Simulation summary

We ran r2SCAN+rVV10 on hexagonal strontium aluminum silicide SrAlSi in P-6m2 and found that its net magnetic moment μ is 0.00 μB per atom. When monoclinic strontium tin selenide SrSnSe₂ in P2₁/m is calculated with r2SCAN+rVV10, the volume is 29.2 Å³/atom.